Calculated properties

We ran r2SCAN on a neutral O vacancy (VO) in Gd2TiO5 [Pnma, orthorhombic] (4c site (0.27, 0.25, 0.38), under O-rich conditions) and found that its E_f is 5.9 eV.
We ran r2SCAN+rVV10 on a neutral Te vacancy (VTe) in 1T-hafnium ditelluride [P-3m1, trigonal] (Te-rich chemical potentials) and found that its E_f is 3.2 eV.
We ran r2SCAN+rVV10 on a neutral Sb vacancy (VSb) in RbYbSb [P4/nmm, tetragonal] (Sb-rich chemical potentials) and found that its E_f is 4.2 eV.
When a neutral Ba vacancy (VBa) in Ba3Sn2P4 [P2_1/c, monoclinic] (in the barium-rich limit, 4e position at fractional coordinates 0.26, 0.07, 0.51) is calculated with r2SCAN+rVV10, the E_f is 4.9 eV.
When a neutral Al vacancy (VAl) in cubic lanthanum aluminate (Al-rich chemical potentials) is calculated with r2SCAN, the E_f is 13.0 eV.
When a neutral H vacancy (Vac(H)) in KV(HPO3)2 [Cmc2_1, orthorhombic] (lattice site 4a (0 0.17 0.55), μ_H at the H-rich limit) is calculated with r2SCAN+U, the E_f is 1.7 eV.
We ran r2SCAN on a neutral Ni vacancy (VNi) in Y3Ni13B2 [P6/mmm, hexagonal] (4h site at (1/3, 2/3, 0.32), Ni-rich conditions) and found that its E_f is 1.1 eV.
We ran r2SCAN on a neutral N vacancy (VN) in La4NS3Cl3 [P6_3mc, hexagonal] (N-rich chemical potentials) and found that its E_f is 4.4 eV.
We ran r2SCAN on a neutral Ba vacancy (VBa) in Ba2Ir3O9 [I23, cubic] (Ba-rich chemical potentials) and found that its E_f is 7.2 eV.
We ran r2SCAN on a neutral Ta vacancy in NaGeTaO5 [C2/c] (Ta-rich) and found that its E_f is 17.1 eV.
When a neutral Au vacancy (VAu) in Cs2AgAuCl6 [I4/mmm, tetragonal] (Au-rich chemical potentials) is calculated with r2SCAN+rVV10, the E_f is 2.0 eV.
We ran r2SCAN on a neutral Ba vacancy (VBa) in Ba5Pt2O9 [P321, trigonal] (Wyckoff position 2d (1/3, 2/3, 0.25), Ba-rich conditions) and found that its E_f is 5.9 eV.
When a neutral Sb vacancy (VSb) in Ca3Al3SbSi2O14 [P321, trigonal] (Sb-rich chemical potentials) is calculated with r2SCAN, the E_f is 11.0 eV.
When a neutral O vacancy in W2O4(PO4) [P212121] (site 4a at 0.04 0.73 0.0, O-rich) is calculated with r2SCAN+U, the E_f is 4.4 eV.
We ran r2SCAN on a neutral Ba vacancy (VBa) in Ba5Si2As [I4/mcm, tetragonal] (4c site (0, 0, 0), under Ba-rich conditions) (remark: Another defect let the crystal relax to a form that is 6 meV per atom lower, so the crystal is unstable at 0 K, and these numbers are for the undistorted form) and found that its E_f is 0.4 eV.
When a neutral Mn vacancy (VMn) in manganese distannide [I4/mcm, tetragonal] (Mn-rich chemical potentials) is calculated with r2SCAN, the E_f is 0.8 eV.